Calculated properties

Formula  Space group  Functional  Remark  Alloy formation enthalpy from the P4/mmm parent compounds Ca$_{3}$MgAg$_{2}$ and Ca$_{3}$MgCu$_{2}$ [meV atom⁻¹]
intermetallic Ca$_{3}$MgCuAg  I4/mmm, No. 139  DFT-LDA  doubtful: it includes the strain energy of another functional's geometry  7.240